With r²SCAN+rVV10, we obtain for SnAg3Te4 (space group I-42m, No. 121) a field gradient Vzz (Sn) of -0.22 ×10²¹ V/m², a field gradient's asymmetry (Sn) of 0.00, a field gradient Vzz (Te) of 38.4 ×10²¹ V/m² and a field gradient's asymmetry (Te) of 0.01.
Calculations on V2Ti2C3 (space group C2/m, No. 12) with r2SCAN yield a field gradient Vzz (Ti) of 3.27 ×10²¹ V/m², a field gradient's asymmetry (Ti) of 0.17, a quadrupole coupling size (Ti) of 19.6 MHz, a highest NQR line (Ti) of 4.18 MHz, a field gradient Vzz (V) of -6.35 ×10²¹ V/m² and a field gradient's asymmetry (V) of 0.52.